Simulation summary

At the HSE06 level, the $\mathrm{Ag_{Si}}$ defect in 4H-carborundum (4H polytype, hexagonal (h) Si site, neutral, 3 unpaired electrons) (remark: from a small supercell, whose images affect the defect strongly) shows an Ag–C distance to the 3 nearest C neighbors of 2.12 angstrom, a stretching force constant between silver and each of its 3 nearest carbon atoms of 6.7 eV/Å², a separation between silver and its 4th closest neighboring carbon atom of 2.14 angstrom and an Ag–C stretching force constant for the 4th nearest C atom of 5.9 eV/Å².